compound & symmetry & functional & remark & result \\
\hline
Ca$_{6}$FO$_{5}$ & C2/m & SevenNet-0 (machine-learned potential) & - & Hill-averaged shear modulus G$_{H}$ 46.23 GPa; VRH-averaged elastic modulus E 115.4 GPa; Hill-averaged Poisson ratio 0.248; speed of sound (longitudinal, polycrystalline) 6.507 km/s; speed of sound (shear waves, polycrystal) 3.765 km/s; θ$_{D}$ from the mean sound velocity 511.4 K \\
CoF$_{6}$Li$_{2}$Mg & R3 & r²SCAN & - & Hill-averaged shear modulus G$_{H}$ 42.09 GPa; VRH-averaged elastic modulus E 107.8 GPa; C$_{11}$ 138.8 GPa; C$_{12}$ 55.87 GPa; C$_{13}$ 53.94 GPa; C$_{33}$ 132.5 GPa \\
Ag$_{2}$Au$_{3}$In & P2/m & PET-OMAD-S (machine-learned potential) & doubtful & Hill-averaged shear modulus G$_{H}$ 18.83 GPa; VRH-averaged elastic modulus E 53.66 GPa; Hill-averaged Poisson ratio 0.425; speed of sound (longitudinal, polycrystalline) 3.150 km/s; speed of sound (shear waves, polycrystal) 1.137 km/s; θ$_{D}$ from the mean sound velocity 148.1 K \\
Cu$_{4}$S$_{3}$Sb$_{4}$SeTe$_{4}$ & Pm & MACE-MPA-0+D3(BJ) (machine-learned potential) & - & Hill-averaged shear modulus G$_{H}$ 13.13 GPa; VRH-averaged elastic modulus E 35.67 GPa; maximum phonon frequency at Γ (simulation cell) 228.3 cm^-1; mixing energy relative to CuSbSeTe and CuSbSTe in the R-3m structure -0.719 meV per atom; Hill-averaged Poisson ratio 0.359 \\